First-principles data

the fourth intermediate in the aqueous cleavage of the Si-N bond of Si(NHSiH3)3-NH2 (a cluster model of silicon nitride) by HF with H3PO4, 3 further explicit waters, etchant at 1 mol/L, its parts already together, associative path; at this point: adduct
functional: B3LYP-D4/C-PCM
Si–N_LG distance (LG: leaving group): 1.971 angstrom
new Si–F bond length: 1.729 angstrom
angle between the newly formed bond and the leaving-group bond: 177 degrees

second transition state in the aqueous cleavage of the Si-N bond of Si(NH2)3-N(SiH3)2 (a cluster model of silicon nitride) by NH2OH (by its O), 3 further explicit waters, etchant at 1 mol/L, associative path; at this point: H transfer
functional: B3LYP-D4/C-PCM
Si–N_LG distance (LG: leaving group): 1.772 angstrom
imaginary frequency (absolute value): 981 1/cm

first transition state in the aqueous cleavage of the Si-N bond of Si(NH2)2(OH)-NH2 (a cluster model of silicon nitride) by HF with H3O⁺, 3 further explicit waters, etchant at 1 mol/L, its parts already together, associative path; at this point: Si-F forms
functional: B3LYP-D4/C-PCM
Si–N_LG distance (LG: leaving group): 1.816 angstrom
imaginary frequency (absolute value): 92 1/cm
bond-forming Si–F distance: 2.831 angstrom
angle θ between the incipient bond and the bond to the leaving group (LG): 64 degrees

second TS in the aqueous Si-N bond-breaking reaction between H3PO4 and the Si(CH2SiH3)(OH)2-NHSiH3 cluster model of SiCN, 3 further explicit waters, etchant at 1 mol/L, associative path; at this point: Si-N breaks
functional: B3LYP-D4/C-PCM
Si–N_LG distance (LG: leaving group): 2.324 angstrom
imaginary frequency (absolute value): 80 1/cm

first TS on the Si-N cleavage pathway for OH⁻ attack on the silicon nitride model cluster SiH(OH)2-NHSiH3 (solvent: water), 3 further explicit waters, etchant at 1 mol/L, associative path; at this point: Si-O forms and 2 H transfers
functional: B3LYP-D4/C-PCM
Si–N_LG distance (LG: leaving group): 1.739 angstrom
imaginary frequency (absolute value): 485 1/cm
bond-forming Si–O distance: 2.176 angstrom
angle θ between the incipient bond and the bond to the leaving group (LG): 81 degrees

fourth intermediate in the aqueous cleavage of the Si-N bond of Si(NH2)2(OH)-NHSiH3 (a cluster model of silicon nitride) by HF with acetic acid, 3 further explicit waters, etchant at 1 mol/L, its parts already together, associative path; at this point: adduct
functional: B3LYP-D4/C-PCM
Si–N_LG distance (LG: leaving group): 1.950 angstrom
new Si–F bond length: 1.703 angstrom
angle between the newly formed bond and the leaving-group bond: 91 degrees

intermediate in the aqueous cleavage of the Si-N bond of Si(OH)3-NH2 (a cluster model of silicon nitride) by HF with H3O⁺, 3 further explicit waters, etchant at 1 mol/L, its parts already together, associative path; at this point: adduct
functional: B3LYP-D4/C-PCM
Si–N_LG distance (LG: leaving group): 1.933 angstrom
new Si–F bond length: 1.728 angstrom
angle between the newly formed bond and the leaving-group bond: 177 degrees